Simulation summary

## anatase TiO2 (space group I41/amd, tetragonal), N_O-Y_Ti associate, charge +1, C1 symmetry, local vibrational mode: the only one, mainly a stretch of O-N
r2SCAN meta-GGA results
share of the mode's kinetic energy (on the defect's N): 0.54
share of the mode's kinetic energy (on an O 1.35 Å from the defect's N): 0.45
angle of the motion from the c axis (for the defect's N): 50 degrees

## non-crystalline In–Ga–Zn oxide with [In]:[Ga]:[Zn] = 1:1:2, O atom (bonded to 1 In and 3 Zn; 2.62 Å from the defect) at an O vacancy (charge 0; the missing O was bonded to 2 In and 2 Zn; nearest metals Zn at 1.7 Å, In at 1.8 Å, In at 2.5 Å, Zn at 2.6 Å and Zn at 3.5 Å)
r2SCAN meta-GGA results
remark: not checked against measurements; a learned potential made the glass; with the core hole its sign may differ
initial-state O 1s binding-energy shift (relative to its element's mean in the defect-free film): 0.61 eV
initial-state O 1s binding-energy shift (relative to the same atom without the defect): 0.16 eV

## CH2C(CH2)N adsorbed on Si-terminated CoSi2(111)
RPBE//rev-vdW-DF2 results
remark: the same calculation in rev-vdW-DF2 missed its lab check
formation energy (against CH4(g), NH3(g) and H2(g)): 4.32 eV

## wurtzite AlN, Al-vacancy-assisted migration of Al-site Mg, path: the lowest for long-range travel within one plane, charge -4
DFT (PBEsol) results
remark: the pair may not be bound; a rival form or path lies close; not checked against measurements
migration volume (positive if pressure raises the barrier): -2.0 Å³
slope of the migration barrier with tensile biaxial strain in the (001) plane: 83 meV/%
slope of the migration barrier with tensile strain under uniaxial stress along [100] (minimum over orientations): -34 meV/%
slope of the migration barrier with tensile strain under uniaxial stress along [100] (maximum over orientations): 122 meV/%